First-principles data

At the WC level, Co2PdFe (I4/mmm) (+1.2% biaxial strain in the (001) plane) shows an average DOS within approximately ±0.2 eV of the Fermi level of 1.032 states/eV per atom, an average Fermi velocity of 3.120 10⁵ m/s, a spin polarization near E_F of -70.95 % and a largest atomic spin magnetic moment of 2.797 μB.